DFT results

Q: What does HSE06, on the structure from r2SCAN+U give for Mn2TiO6 [C2/m]?
A: The electronic permittivity is 6.74.

Task: estimate the r2SCAN0 result for Ba2Hg(BO3)2 [Pbca].
Answer: electronic permittivity 2.74, lowest optical vibration at Γ 24 cm⁻¹ and highest vibration at Γ, with the longitudinal shift 1438 cm⁻¹

Task: estimate the r2SCANh result for In2Ti2O7 [Fd-3m].
Answer: electronic permittivity 5.57, lowest optical vibration at Γ -79 cm⁻¹ and highest vibration at Γ, with the longitudinal shift 827 cm⁻¹

Task: estimate the HSE06, on the structure from r2SCAN result for Gd9Ti6TaO28 [P1].
Answer: electronic permittivity 4.68

Q: What does r2SCAN+U give for NbVO5 [P2_1/c]?
A: The electronic permittivity is 4.82, the lowest optical vibration at Γ is 42 cm⁻¹, the highest vibration at Γ, with the longitudinal shift is 1044 cm⁻¹, the lowest polar vibration is 42 cm⁻¹ and the static birefringence is 3.62.

Q: What does r2SCAN+U give for calcium metavanadate (CaV2O6) [C2/m]?
A: The electronic permittivity is 4.68, the lowest optical vibration at Γ is 140 cm⁻¹, the highest vibration at Γ, with the longitudinal shift is 980 cm⁻¹, the lowest polar vibration is 140 cm⁻¹ and the static birefringence is 2.27.

Task: estimate the r2SCANh result for delafossite copper scandium oxide [R-3m].
Answer: electronic permittivity 4.99, lowest optical vibration at Γ 141 cm⁻¹ and highest vibration at Γ, with the longitudinal shift 763 cm⁻¹

Q: What does DFT (r2SCAN) give for BaRe2O8 [P-3]?
A: The electronic permittivity is 2.55, the lowest optical vibration at Γ is 17 cm⁻¹ and the highest vibration at Γ, with the longitudinal shift is 1017 cm⁻¹.